Computed values

According to transition-state theory on r2SCAN+rVV10 (no better than guessing on published processes), the initial uptake of tricarbonyl(trimethylenemethane)ruthenium after the inhibitor acetylacetone (enol) (100 Pa; a full layer wherever it stays) on clean (001) surface of C54-phase TiSi₂ compared with an amorphous SiO₂ surface bearing 4.1 OH/nm² (precursor gas at 10 Pa) (remark: this method missed its lab check on sticking probabilities; first steps on ideal surfaces, not a film's selectivity; one patch of a glass that a learned potential made; the limits are for a further step that takes 1 s or no time; the reference surface relaxed to a lower form; the slab has a lower form; this approach missed its lab check on selectivity; uptake on TiSi2(001) is rough) has a lower limit of log10(uptake rate on TiSi₂(001) / uptake rate on SiO₂) at 150 °C of -24.7, a lower limit of log10(uptake rate on TiSi₂(001) / uptake rate on SiO₂) at 250 °C of -20.1, a lower limit of log10(uptake rate on TiSi₂(001) / uptake rate on SiO₂) at 350 °C of -17.0, an upper limit of log10 of the uptake rate on TiSi₂(001) over that on SiO₂ at 150 °C of -18.8, an upper limit of log10 of the uptake rate on TiSi₂(001) over that on SiO₂ at 250 °C of -13.9 and an upper limit of log10 of the uptake rate on TiSi₂(001) over that on SiO₂ at 350 °C of -9.7.